formula & case & functional & remark & result \\
\hline
amorphous SiO2 with 4.1 OH per nm² & band of the antisymmetric Si-C stretch of CH3 bonded to Si (mixed with the skeletal bend at Si bonded to two C, Cl and O; rock of CH3 bonded to Si; one mode per cell) at the reacting site after the step O-H* + SiMe3Cl → O-SiMe2Cl* + CH4, 1.5 nm² cell & DFT (PBEsol) & not checked against measurements; one small patch, and a learned potential made the glass; the product may have lower forms; rough, from few k-points & in-plane IR intensity per cell (x + y) 140 km/mol \\
fully passivated Si(100)-2×1 with one OH on each dimer atom along one side of the row and one H on each along the other & band of the bend of OH bonded to Si (3 modes per cell) at the reacting site before the step O-H* + HfCl4 → O-HfCl3* + HCl, cell area 1.2 nm² & r2SCAN+rVV10 & not checked against measurements; this method's intensities are noisy on Si and Ge, and weak ones by twofold or more & infrared intensity per cell for polarization perpendicular to the surface 84 km/mol \\
β-Si3N4(0001) with 6.0 NH2 and 6.0 NH per nm² & band of the symmetric Mo-Cl stretch of Cl bonded to Mo (one mode per cell) at the reacting site after the step N-H* + MoCl5 → N-MoCl4* + HCl, 1.5 nm² cell & rev-vdW-DF2 & not checked against measurements; the product may have lower forms; less sure, as it couples to atoms that were held & infrared intensity per cell for polarization perpendicular to the surface 7.5 km/mol \\